First-principles data

## Y2RuNi (space group P4/mmm), (110) surface, 4.7 Å film
SevenNet-0 (machine-learned potential) results
surface energy: 0.9 J/m2